Computed values

When Nb3B4 (Immm) is calculated with RPBE + Boltzmann transport (remark: the same calculation in r2SCAN missed its lab check), the ρph along the a axis at 373 K is 11.4 μΩ cm, the electrical resistivity due to phonon scattering at 373 K, current along b is 14.9 μΩ cm, the ρc(373 K), phonon-limited is 16.3 μΩ cm and the orientationally averaged phonon-limited resistivity at 373 K is 13.9 μΩ cm.